First-principles data

Crystal	Symmetry	System	Theory	Remark	Result
monoclinic Nb6C5	C2/m	-	RPBE//rev-vdW-DF2	not checked against measurements	heat of formation at 298 K from harmonic phonons -0.629 eV atom⁻¹
(101) face of alpha-cristobalite (SiO₂) bearing 4.9 silicon-bonded CH₃ groups per square nanometer	-	F atom (bonded to Si of the surface) of reacted NF3 (split into CH3F2N (with CH3 from the slab, with no bond to the surface) and F (on Si)), surface concentration Γ = 0.61 nm⁻²	r2SCAN+rVV10	other products may be lower	F(adsorbate)-Si(surface) bond distance 1.59 Å; vertical offset Δz from the highest non-H atom of the pre-adsorption surface -0.9 Å
clean (0001) facet of Ru	-	bis(ethylcyclopentadienyl)ruthenium adsorbed on a full inhibitor layer of 2,2,6,6-tetramethyl-3,5-heptanedione (enol) (bound by Hthd → C11H19O2* + ½ H2; 1.9 per nm²), less one molecule per cell,, 1.57 nm² periodic slab model	r2SCAN+rVV10	not checked against measurements; the inhibitors move aside, over an unknown barrier	molecular ΔE_ads (negative for binding) -1.25 eV
free pair of neutral strontium and hafnium atoms	-	collision: head-on, energy: CM frame, electronic state: lowest found	scalar-relativistic r2SCAN	not checked against measurements; lacks spin-orbit coupling, which matters here	internuclear separation at closest approach for E = 1 eV 2.290 Å; internuclear separation at closest approach for E = 3 eV 2.057 Å; internuclear separation at closest approach for E = 10 eV 1.764 Å; internuclear separation at closest approach for E = 30 eV 1.485 Å; internuclear separation at closest approach for E = 100 eV 1.187 Å